Simulation summary

Calculations on an O atom (bonded to 1 In, 2 Ga and 1 Zn; 3.21 Å from the defect) at interstitial H (charge -1; as H on metal; nearest metals Ga at 1.7 Å, Zn at 1.7 Å, Zn at 2.8 Å, Ga at 3.1 Å and Zn at 3.2 Å) in amorphous InGaZnO4 with HSE06 on r2SCAN geometries (remark: such values missed their lab check; a learned potential made the glass; usually not the lowest form at this charge) yield a C_Q(¹⁷O) of -2.47 MHz.